Calculated properties

1. a 4-atom Fe cluster on bare TiN(111), ending in Ti, lowest heaped or upright form: DFT-PBEsol (remark: the slab's magnetism may be an artefact; its magnetic state differs between methods) smallest Fe-Fe separation within the cluster 2.21 Å, distance to the nearest surface Ti atom 2.49 Å, overall charge state of the cluster from Bader charge analysis -1.70 e, net spin magnetisation of the cluster by Hirshfeld partitioning 10.0 μB, adhesion energy relative to the free cluster frozen in its supported geometry (positive = bound) 9.33 eV
2. a 5-atom Fe cluster on graphene, lowest heaped or upright form: r²SCAN+rVV10 smallest Fe-Fe separation within the cluster 2.31 Å, distance to the nearest surface C atom 2.38 Å, overall charge state of the cluster from Bader charge analysis 0.82 e, net spin magnetisation of the cluster by Hirshfeld partitioning 16.6 μB, adhesion energy relative to the free cluster frozen in its supported geometry (positive = bound) 1.29 eV